Computed values

| crystal | system | method | remark | E$_{m}$ of the substitutional P–Cu vacancy pair along [$\bar{1}$01] [eV] | E$_{m}$ of the substitutional P–Cu vacancy pair along [1$\bar{2}$1] [eV] |
|---|---|---|---|---|---|
| P diffusion along the coincidence interface of Cu(111) with Si-terminated 3C-SiC(111) | matched at 13:9 surface cells, rotated by 13.9°, SiC strained by -1.4% and -1.4% | RPBE | the same calculation in r2SCAN missed its lab check; an idealized interface | 1.18 | 1.18 |